Calculated properties

N at the Σ5 (210)[001] symmetric tilt grain boundary in fcc Cu (interstitial impurity, 7.0 impurity atoms per nm²) was studied in r2SCAN + Landauer transport (remark: this method missed its lab check on pure metals' clean boundaries), where its solute-induced increase in specific grain boundary resistance equals 1.26 fΩ m², its RA product equals 1.40 fΩ m², its electron reflection coefficient R (mean) equals 61.9 % and its conductance per area from the Landauer formula equals 0.4418 ×10¹⁵ S/m².

Cl segregants at the asymmetric 52.2° Σ75 (3 -4 0)/(2 -11 10) grain boundary in fcc Rh (energetically lowest configuration sampled, 3.69 solute atoms per square nanometre) was studied in LAK + Landauer transport (remark: the same calculation in r2SCAN missed its lab check on pure metals' clean boundaries; the solute changed the boundary's structure), where its solute-induced increase in specific grain boundary resistance equals 0.12 fΩ m², its RA product equals 0.522 fΩ m², its average probability that an electron coming from the (3 -4 0) grain is reflected equals 55.2 %, its average probability that an electron coming from the (2 -11 10) grain is reflected equals 54.8 % and its conductance per area from the Landauer formula equals 1.053 ×10¹⁵ S/m².

Within LAK + Landauer transport, F impurity at the bcc Mo Σ9 (114)[1-10] symmetric tilt GB (interstitial impurity, 4.75 impurity atoms per nm²) (remark: the same calculation in r2SCAN missed its lab check on pure metals' clean boundaries) is found to have a solute-induced increase in specific grain boundary resistance of 0.404 fΩ m², a RA product of 1.36 fΩ m², an electron reflection coefficient R (mean) of 61.7 % and a conductance per area from the Landauer formula of 0.4537 ×10¹⁵ S/m².

Cu-for-Ni substitution at the (110) twin boundary of MnP-structure NiSi (segregant areal density 1.47 nm^-2) was studied in r2SCAN + Landauer transport (remark: this method missed its lab check on pure metals' clean boundaries; may not be converged), where its solute-induced increase in specific grain boundary resistance equals -0.040 fΩ m², its RA product equals 1.13 fΩ m², its electron reflection coefficient R (mean) equals 40.6 % and its conductance per area from the Landauer formula equals 0.3597 ×10¹⁵ S/m².

Within r2SCAN + Landauer transport, N at the asymmetric 70° grain boundary (10 -6 -4 1)/(8 -6 -2 -9) in hcp Ru (lowest arrangement found, 1.99 solute atoms per nm²) (remark: this method missed its lab check on pure metals' clean boundaries; a lower structure may exist) is found to have a solute-induced increase in specific grain boundary resistance of 0.012 fΩ m², a RA product of 0.771 fΩ m², an average probability that an electron coming from the (10 -6 -4 1) grain is reflected of 52.0 %, an average probability that an electron coming from the (8 -6 -2 -9) grain is reflected of 57.8 % and a conductance per area from the Landauer formula of 0.7116 ×10¹⁵ S/m².

Within LAK + Landauer transport, chlorine incorporated on the aluminum sublattice at the Σ5 (310) symmetric tilt grain boundary about [001] in CsCl-type RuAl (segregant areal density 1.18 nm^-2) (remark: the same calculation in r2SCAN missed its lab check on pure metals' clean boundaries) is found to have a solute-induced increase in specific grain boundary resistance of 0.050 fΩ m², a RA product of 2.61 fΩ m², an electron reflection coefficient R (mean) of 77.3 % and a conductance per area from the Landauer formula of 0.2962 ×10¹⁵ S/m².

molybdenum incorporated on the nickel sublattice at the Σ5 (310) symmetric tilt grain boundary about [001] in CsCl-type NiAl (segregant areal density 3.86 nm^-2) was studied in r2SCAN + Landauer transport (remark: this method missed its lab check on pure metals' clean boundaries; may not be converged), where its solute-induced increase in specific grain boundary resistance equals 0.241 fΩ m², its RA product equals 0.815 fΩ m², its electron reflection coefficient R (mean) equals 44.9 % and its conductance per area from the Landauer formula equals 0.5511 ×10¹⁵ S/m².

Within PBEsol + Landauer transport, C at the Σ9 symmetric tilt GB in fcc Ir with boundary plane (221) and tilt axis [1-10] (interstitial impurity, 4.51 impurity atoms per nm²) (remark: the same calculation in r2SCAN missed its lab check on pure metals' clean boundaries; may not be converged) is found to have a solute-induced increase in specific grain boundary resistance of 0.118 fΩ m², a RA product of 0.729 fΩ m², an electron reflection coefficient R (mean) of 59.0 % and a conductance per area from the Landauer formula of 0.8096 ×10¹⁵ S/m².